DFT-PBEsol run on Co2Ni3Si10 in Immm, +1.5% uniaxial strain along [100] finished: energy relative to the unstrained cell = 1.776 meV/atom, uniaxial stress, positive in tension = 3.201 GPa
EAM (force field) run on Ti2CuAl3 in Cm, +0.75% biaxial strain in the (010) plane finished: energy relative to the unstrained cell = 0.483 meV/atom, mean in-plane stress, positive in tension = 0.618 GPa
MACE-MPA-0 (machine-learned potential) run on CdZn2O3 in Cmc21, -1% biaxial strain in the (001) plane finished: energy relative to the unstrained cell = 1.418 meV/atom, mean in-plane stress, positive in tension = -1.663 GPa
DFT-PBE run on CdZn4Se5 in I-4m2, -0.8% uniaxial strain along [110] finished: energy relative to the unstrained cell = 0.240 meV/atom, uniaxial stress, positive in tension = -0.324 GPa
PET-OMat-S (machine-learned potential) run on WAsBr, 2D form, +0.5% biaxial strain in its plane finished: energy relative to the unstrained cell = 0.406 meV/atom, mean in-plane stress, positive in tension = 0.381 N/m
DFT (LDA) run on Al4Se3S in P3m1, -0.5% biaxial strain in the (0001) plane finished: energy relative to the unstrained cell = 0.475 meV/atom, mean in-plane stress, positive in tension = -0.622 GPa
PET-OMAD-S (machine-learned potential) run on Sn2GeSi in R3m, -1% uniaxial strain along [0001] finished: energy relative to the unstrained cell = 0.581 meV/atom, uniaxial stress, positive in tension = -0.686 GPa
DFT-r2SCAN run on cubic rubidium hexaiodoplatinate, +3% biaxial strain in the (001) plane, other dimensions held finished: energy relative to the unstrained cell = 5.112 meV/atom, mean in-plane stress, positive in tension = 0.620 GPa
DFT-PBE run on γ-platinum dibismuthide, -3% biaxial strain in the (0001) plane (remark: doubtful) finished: energy relative to the unstrained cell = 16.00 meV/atom
MACE-MPA-0 (machine-learned potential) run on GaAlO3 in Cm, +0.75% biaxial strain in the (100) plane finished: energy relative to the unstrained cell = 0.899 meV/atom, mean in-plane stress, positive in tension = 1.874 GPa
DFT-PBE run on InGaAl2As2Sb2 in Pm, -2.4% biaxial strain in the (001) plane finished: energy relative to the unstrained cell = 11.38 meV/atom, mean in-plane stress, positive in tension = -2.705 GPa
PET-OMat-S (machine-learned potential) run on Sc2GeSiO7 in Cm, -1.6% biaxial strain in the (001) plane finished: energy relative to the unstrained cell = 3.636 meV/atom, mean in-plane stress, positive in tension = -2.936 GPa
GFN1-xTB (tight binding) run on SnSi5Ge6 in P3m1, -1.5% biaxial strain in the (0001) plane finished: energy relative to the unstrained cell = 5.200 meV/atom, mean in-plane stress, positive in tension = -2.348 GPa
PET-OMat-S+D3(BJ) (machine-learned potential) run on HfCl4 in P2/c, +0.75% biaxial strain in the (001) plane finished: energy relative to the unstrained cell = 0.196 meV/atom, mean in-plane stress, positive in tension = 0.138 GPa
PET-OMat-S (machine-learned potential) run on Mg2TiSiO6 in R3, -2.4% uniaxial strain along [11-20] finished: energy relative to the unstrained cell = 4.945 meV/atom, uniaxial stress, positive in tension = -6.675 GPa
DFT-PBE run on Sc2TiSiO7 in Cm, -3.6% biaxial strain in the (001) plane finished: energy relative to the unstrained cell = 24.92 meV/atom, mean in-plane stress, positive in tension = -8.867 GPa
MACE-MPA-0 (machine-learned potential) run on MnCo7 in Cmm2, +2% uniaxial strain along [100] finished: energy relative to the unstrained cell = 2.555 meV/atom, uniaxial stress, positive in tension = 3.589 GPa
SevenNet-0 (machine-learned potential) run on InAl3P2As2 in Pm, +2.4% biaxial strain in the (001) plane, other dimensions held finished: energy relative to the unstrained cell = 13.40 meV/atom, mean in-plane stress, positive in tension = 3.623 GPa
MACE-MPA-0+D3(BJ) (machine-learned potential) run on InCu7O4 in C2/m, +1% uniaxial strain along [001], other dimensions held finished: energy relative to the unstrained cell = 0.349 meV/atom, uniaxial stress, positive in tension = 0.796 GPa
DFT-PBEsol run on BST50 in I4mm, +1.5% uniaxial strain along [100] finished: energy relative to the unstrained cell = 2.227 meV/atom, uniaxial stress, positive in tension = 4.056 GPa
DFT-PBEsol run on Ge5Si3 in P3m1, -1.2% biaxial strain in the (0001) plane finished: energy relative to the unstrained cell = 3.921 meV/atom, mean in-plane stress, positive in tension = -2.423 GPa
DFT-PBE run on CsAgO in I4/mmm, +1% biaxial strain in the (001) plane finished: energy relative to the unstrained cell = 0.673 meV/atom, mean in-plane stress, positive in tension = 0.375 GPa
rigid-ion Morse (force field) run on BaCaTi2O6 in P4/mmm, -1.2% biaxial strain in the (110) plane finished: energy relative to the unstrained cell = 3.981 meV/atom, mean in-plane stress, positive in tension = -4.454 GPa
MACE-MPA-0 (machine-learned potential) run on yttrium niobate in P21, -2.4% biaxial strain in the (100) plane finished: energy relative to the unstrained cell = 12.84 meV/atom, mean in-plane stress, positive in tension = -6.817 GPa